(2/3 ML H + 1/3 ML Cl)/Si(111) under an applied strain of −1%
functional: VASP (HSE06)
ionization potential: 5.45 eV
χ: 4.38 eV

⅔ H + ⅓ Br on diamond (111) at −2% strain
functional: HSE
ionization potential: 5.55 eV

3C-SiC(111) C face with a mixed NC/As (2:1) termination at a strain of −3%
functional: HSE
ionization potential: 10.0 eV
χ: 8.00 eV

⅔ Cl + ⅓ NC on Si(111)
functional: our DFT code (r2SCAN)
ionization potential: 6.90 eV
χ: 6.14 eV

Ge(111) terminated with 2/3 CF<sub>3</sub> and 1/3 P
functional: HSE
ionization potential: 6.28 eV
χ: 5.53 eV